Simulation summary

HISS run on interstitial oxygen near the interface between amorphous Al2O3 and the underlying amorphous In3GaZn2O8, 2.7 Å into the amorphous In3GaZn2O8 from interface 1, bonded to 1 In + 1 O + 1 Zn at charge +1, bonded to 2 Ga + 1 In at charge -2 (remark: one site in one model; shallow levels aren't counted; the defect moves or rebonds away from this site; its depth differs with its charge) finished: stable charge state at the VBM of amorphous In3GaZn2O8 = 1 e, thermodynamically stable charge state for E_F at the a-In3GaZn2O8 CBM = -2 e
HISS run on interstitial O near the interface of amorphous HfO2 on amorphous In3GaZn2O8, 4.3 Å into the amorphous In3GaZn2O8 from interface 2, bonded to 2 In + 2 Zn at charge +2, bonded to 3 In + 1 Zn at charge -2 (remark: one site in one model; shallow levels aren't counted; includes a wider rearrangement of the stack; the defect moves or rebonds away from this site; its depth differs with its charge) finished: stable charge state at the VBM of amorphous In3GaZn2O8 = 2 e, thermodynamically stable charge state for E_F at the a-In3GaZn2O8 CBM = -2 e